Computed values

Calculations on a neutral Cu vacancy defect (next to 2 Cu and 6 Sn) in Sn5Cu6Au (Pm) (24-atom host supercell) with PBEsol yield a DOS within ~0.4 eV of EF of 0.376 states/eV per atom.

With BEEF-vdW, we obtain for CsCl-type InY a DOS within ~0.4 eV of EF of 0.615 states/eV per atom.

Calculations on Zn substituting for Fe in FePdNi2N (P4/mmm) (1 in 6) with r2SCAN yield a DOS within ~0.4 eV of EF of 0.713 states/eV per atom, an electron spin polarization in an energy window around EF of -53.89 %, a total magnetization of the cell of 21.92 Bohr magnetons and a largest single-site spin moment (m_max) of 3.032 Bohr magnetons.

Calculations on BiY2O2 (I4/mmm) with HSE06 yield a DOS within ~0.4 eV of EF of 0.113 states/eV per atom.

Calculations on Ga3Y (R-3m) with vdW-DF3-opt2 yield a DOS within ~0.4 eV of EF of 0.353 states/eV per atom.

With r²SCAN+rVV10, we obtain for MoNbV2Te8 (Pmm2) a DOS within ~0.4 eV of EF of 0.411 states/eV per atom, an electron spin polarization in an energy window around EF of 10.32 % and a largest single-site spin moment (m_max) of 1.310 Bohr magnetons.

Calculations on a substitutional Cu impurity at the Ir site (site 2 of 3) in Ir4MnCa2P3 (P-4m2) (x_Cu = 12.5%) with HSE06 (remark: not the ground state) yield a DOS within ~0.4 eV of EF of 0.354 states/eV per atom, an electron spin polarization in an energy window around EF of -7.36 %, a total magnetization of the cell of 8.364 Bohr magnetons and a largest single-site spin moment (m_max) of 4.044 Bohr magnetons.

With TM, we obtain for a substitutional Mg impurity at the Zn site in antiperovskite ZnNi3C (sublattice concentration 1/8) a DOS within ~0.4 eV of EF of 0.635 states/eV per atom.

With r²SCAN+SOC, we obtain for a substitutional Sb impurity at the Si site (site 4 of 5) in MoSi5C6 (P3m1) (sublattice concentration 1/20) a DOS within ~0.4 eV of EF of 0.206 states/eV per atom.

With rMS-RPBEl, we obtain for a substitutional Pb impurity at the Ag site (16-fold site) in Ag6Au7 (R-3m) (sublattice concentration 1/24) a DOS within ~0.4 eV of EF of 0.272 states/eV per atom.

With r2SCAN, we obtain for a substitutional Ga impurity at the Zn site in Zn2CuPd9 (P4/mmm) (sublattice concentration 1/8) a DOS within ~0.4 eV of EF of 0.801 states/eV per atom.

Calculations on a neutral Li interstitial defect in SnV2O6 (P-31m) (27-atom host supercell) with WC yield a DOS within ~0.4 eV of EF of 0.412 states/eV per atom, an electron spin polarization in an energy window around EF of 84.49 %, a total magnetization of the cell of 6.876 Bohr magnetons and a largest single-site spin moment (m_max) of 0.831 Bohr magnetons.

With r²SCAN+rVV10+SOC, we obtain for Sn5Ge4Si (C2) a DOS within ~0.4 eV of EF of 0.074 states/eV per atom.

Calculations on a substitutional Cr impurity at the W site in RuWHfC (P-6m2) (sublattice concentration 1/8) with PBEsol yield a DOS within ~0.4 eV of EF of 0.570 states/eV per atom.

With LDA, we obtain for a neutral Al antisite on the Ga site in AlGaFe2 (Fm-3m) (32-atom host supercell) a DOS within ~0.4 eV of EF of 1.169 states/eV per atom, an electron spin polarization in an energy window around EF of -49.34 %, a total magnetization of the cell of 10.22 Bohr magnetons and a largest single-site spin moment (m_max) of 0.802 Bohr magnetons.

Calculations on a substitutional Ge impurity at the Si site in Al6CoSi2 (P-62m) (x_Ge = 25%) with TASK yield a DOS within ~0.4 eV of EF of 0.198 states/eV per atom.

With vdW-DF-cx, we obtain for a substitutional Au impurity at the Hf site (4-fold site) in Hf3Si2 (P4/mbm) (sublattice concentration 1/24) a DOS within ~0.4 eV of EF of 0.616 states/eV per atom.

With optB88-vdW, we obtain for Au4Ti (I4/m) a DOS within ~0.4 eV of EF of 0.783 states/eV per atom.

With rSCAN, we obtain for CrTiP (P-62m) a DOS within ~0.4 eV of EF of 0.591 states/eV per atom.

Calculations on a neutral S interstitial in Nb5S2 (P-1) (28-atom cell) with r²SCAN+D3(BJ) yield a DOS within ~0.4 eV of EF of 0.629 states/eV per atom.

Calculations on Sr2AgGa4Ge3 (C222) with PBEsol yield a DOS within ~0.4 eV of EF of 0.307 states/eV per atom.

Calculations on Sn substituting for Zn in Ca2ZnGa4Al3 (P-4m2) (1 in 4) with r2SCAN yield a DOS within ~0.4 eV of EF of 0.193 states/eV per atom.

With PBEsol, we obtain for a neutral N vacancy defect (next to 3 Nb and 3 Zr) in NbZrHfN3 (P-6m2) (48-atom host supercell) a DOS within ~0.4 eV of EF of 0.306 states/eV per atom.

With LDA, we obtain for a substitutional Ge impurity at the Bi site (8-fold site) in Bi5La3Mg (P63/mcm) (sublattice concentration 1/20) a DOS within ~0.4 eV of EF of 0.586 states/eV per atom.

With r2SCAN, we obtain for Y8GeSe3S3 (R-3m) a DOS within ~0.4 eV of EF of 0.405 states/eV per atom.

Calculations on Pd5NiTi2 (I4/mmm) with PBEsol (remark: doubtful: the average over energy may be far from the value at the Fermi level itself, and can even change the other way) yield a DOS within ~0.4 eV of EF of 0.847 states/eV per atom.

With PBEsol, we obtain for a substitutional Ru impurity at the Si site in CrB-type ScSi (sublattice concentration 1/14) a DOS within ~0.4 eV of EF of 0.596 states/eV per atom.

With SOGGA, we obtain for a substitutional Li impurity at the Pd site (next to 8 Pd and 4 Pt) in Pd3Pt2 (I4/mmm) (sublattice concentration 1/15) a DOS within ~0.4 eV of EF of 1.517 states/eV per atom.

With optB88-vdW, we obtain for P substituting for N in Zr5Ge3N (P63/mcm) (1 in 4) a DOS within ~0.4 eV of EF of 0.461 states/eV per atom.

With r2SCAN, we obtain for a neutral W vacancy (site 1 of 2) in TiTaW2Co12 (Amm2) (32-atom cell) a DOS within ~0.4 eV of EF of 0.675 states/eV per atom, an electron spin polarization in an energy window around EF of -74.30 %, a total magnetization of the cell of 18.62 Bohr magnetons and a largest single-site spin moment (m_max) of 1.428 Bohr magnetons.

With HSE06, we obtain for a neutral Al interstitial in CuAlGe (F-43m) (24-atom cell) a DOS within ~0.4 eV of EF of 0.241 states/eV per atom.

With OFR2, we obtain for NbPtSi (Pnma) a DOS within ~0.4 eV of EF of 0.563 states/eV per atom.